Computed values

LDA predicts that InGa5Te4 (space group Cm) has a volume per atom of 24 Å³/atom.
PET-OMat-S (machine-learned potential) predicts that NiMoO3 (space group R-3) (+2% biaxial strain in the (0001) plane, other dimensions held) (remark: doubtful: it relaxed to a cell whose proportions differ from the given one's by over 8%) has a minimum optical phonon frequency ω_min at the Γ point (imaginary modes negative) of -41.94 cm-1.